First-principles data

At the PET-OMat-S (machine-learned potential) level, epsilon-dititanium nitride (space group P4_2/mnm, #136) (-0.5% equibiaxial strain in (001)) shows an energy relative to the unstrained cell of 0.900 meV/atom and a mean in-plane stress, positive in tension of -2.382 GPa.
At the PET-OMAD-S (machine-learned potential) level, monoclinic Y2ScInN4 (space group Cm, #8) (ε_biax = +2% in the (001) plane, all other strains zero) shows an energy relative to the unstrained cell of 12.61 meV/atom and a mean in-plane stress, positive in tension of 7.352 GPa.
At the SevenNet-l3i5+D3(BJ) (machine-learned potential) level, monoclinic W3MoS4Se4 (space group Cm, #8) (ε_biax = +1.6% in the (100) plane, all other strains zero) shows an energy relative to the unstrained cell of 6.908 meV/atom and a mean in-plane stress, positive in tension of 3.630 GPa.
According to SevenNet-0 (machine-learned potential), orthorhombic MnCoPtNi (space group Pmmm, #47) (ε_biax = +3% in the (001) plane, all other strains zero) has an energy relative to the unstrained cell of 11.79 meV/atom and a mean in-plane stress, positive in tension of 4.812 GPa.